At the PBEsol+D3 level, Sr2Sb2O2S3 in C2/m shows an electron effective mass m* of 0.36 mₑ.